First-principles data

At the HSE level, trigonal KRbTeO3 in P-3, no. 147 shows a calculated min. direct gap of 4.93 eV and a bandgap calculated with spin–orbit coupling (SOC) of 4.75 eV.

According to HSE, LaAg(CO3)2 in Pmc21 has a calculated min. direct gap of 4.53 eV, a bandgap calculated with spin–orbit coupling (SOC) of 4.47 eV, a density of 4.49 g/cm³ and a formation energy with respect to competing phases of 34 meV atom⁻¹.

Measurements on CdGa2Te4 (I-4) find a density of 5.77 g/cm³ (defect chalcopyrite). According to HSE, defect chalcopyrite CdGa2Te4 in I-4 has a calculated min. direct gap of 1.95 eV, a bandgap calculated with spin–orbit coupling (SOC) of 1.63 eV, a density of 5.49 g/cm³ and a formation energy with respect to competing phases of -17 meV atom⁻¹.

At the HSE level, AlAsTe in Pnma shows a calculated min. direct gap of 1.12 eV and a bandgap calculated with spin–orbit coupling (SOC) of 1.08 eV.